Interstitial Sc in YBiO₃ (R3c) was studied in r2SCAN, against HSE06's band edges, where its EC − ED equals 1.43 eV, its acceptor level position above Ev equals 2.87 eV and its trap depth of the deepest defect level, relative to the nearest band edge equals 1.52 eV.

Within r2SCAN, against HSE06's band edges, Ti on Ta's site in CaTa4O11 (P6322) is found to have an EC − ED of 3.66 eV, an acceptor level position above Ev of 1.45 eV and a trap depth of the deepest defect level, relative to the nearest band edge of 1.45 eV.